At the rVV10 level, a neutral lattice vacancy (V(I)) (site 2 of 2) in monoclinic elemental iodine (I) (P2/c, monoclinic) (simulation box of 32 atoms) shows a mean outward shift of the defect site's first shell of neighbours of -0.009 Å and a largest shift of a host atom of 0.164 Å. At the vdW-DF-C09 level, the (110) surface of CaZr4Zn5 (P4/mmm) (4.7 Å film) (remark: doubtful: it includes the strain energy of another functional's geometry) shows a surface energy of 1.91 J/m2. According to DFT (PBEsol), MgNi2Si2 (I4/mmm) has a density of states within about 0.2 eV of the Fermi level of 0.495 states/eV per atom, a shear modulus (Hill average) of 27.95 GPa, a Young's modulus (Hill average) of 78.30 GPa, an elastic constant C11 of 178.9 GPa, an elastic constant C12 of 79.17 GPa and an elastic constant C13 of 119.8 GPa. According to r²SCAN+D3(BJ), the neutral Al self-interstitial (Al(i)) in monoclinic AlBrI2 (Cm, monoclinic) (simulation box of 36 atoms) has a largest shift of a host atom of 0.602 Å. According to DFT (PBEsol), Nb8V (I4/mmm) has a density of states within about 0.4 eV of the Fermi level of 1.413 states/eV per atom. According to MACE-MPA-0+D3(BJ) (machine-learned potential), monoclinic Sr2ZnHgO4 (strontium zinc mercury oxide) (P2/m, monoclinic) has a volume of 19.8 Å³/atom. At the MACE-MPA-0 (machine-learned potential) level, monoclinic CsRbAg6Te2S2 (Cm, monoclinic) shows a formation energy of -0.41 eV/atom. At the GAM level, tetragonal Hf2Ir2Co2InGa (P-4m2, tetragonal) shows a density of states within about 0.4 eV of the Fermi level of 0.417 states/eV per atom, a spin polarisation near the Fermi level of 40.78 % and a largest spin moment on one atom of 1.108 μB.